Within DFT (r2SCAN), Ca2RhIr3 [R-3m, #166] is found to have an EFG V_zz (Ca) of -0.20 ×10²¹ V/m², a (V_xx − V_yy)/V_zz at the Ca site of 0.00, an unsigned quadrupole coupling constant (QCC) of Ca of 0.195 MHz, a frequency of the uppermost Ca NQR line of 0.042 MHz, an EFG V_zz (Rh) of -5.37 ×10²¹ V/m² and a (V_xx − V_yy)/V_zz at the Rh site of 0.00.

Mn2ZrSnO6 [R3] was studied in r2SCAN + SOC, where its MAE/V equals -0.059 MJ/m³ and its magnetocrystalline anisotropy energy equals -0.022 meV per magnetic atom.